Calculated properties

[PET-OMAD-S (machine-learned potential)] D022 TiAl3 (I4/mmm, #139), at 1.5 GPa (remark: without LO-TO splitting): highest zone-center phonon = 343 cm⁻¹
[PBEsol] CdMnSeTe (R3m, #160), uniaxial ε_[0001] = +2%, ε⊥ = 0 (remark: not the ground state): magnetic moment = 1.2 μB per atom
[PBEsol] rock-salt MnTe (Fm-3m), on the lattice of CrTe: magnetic moment = 2.2 μB per atom
[PBE] VTiNbO6 (Cm, #8): volume = 12 Å³ per atom
[PBEsol] BaMg2Bi2 (P-3m1): elastic constant C33 = 59.52 GPa, elastic constant C44 = 25.66 GPa, Poisson's ratio (Hill average) = 0.238, longitudinal speed of sound in a polycrystal = 3.295 km/s, transverse speed of sound in a polycrystal = 1.932 km/s, elastic Debye temperature = 198.3 K
[r2SCAN] PbHgS2 (R-3m, #166), at 2 GPa: calculated smallest direct gap = 1.156 eV
[r2SCAN] AuIn2 (Fm-3m): lowest optical phonon at the zone centre (negative if imaginary) = 116.2 cm⁻¹
[RPBE] SrZn2 (Fd-3m): density of states within about 0.2 eV of the Fermi level = 0.697 states/eV per atom
[r2SCAN+D3(BJ)] InTe (R3m, #160) (remark: without LO-TO splitting): highest zone-center phonon = 206 cm⁻¹
[SevenNet-0 (machine-learned potential)] SrSi2 (P4132, #213), +0.75% biaxial strain parallel to (001) (remark: without LO-TO splitting): highest zone-center phonon = 325 cm⁻¹
[rVV10] WMo3Se4Te4 (Imm2, #44), +2.25% biaxial strain parallel to (010): hole mass (harmonic mean over directions) = 1.127 m_e, mean in-plane stress, positive in tension = 3.327 GPa
[PBE] Mg2Hg2Se3Te (P3m1) (remark: without LO-TO splitting): highest zone-center phonon = 288 cm⁻¹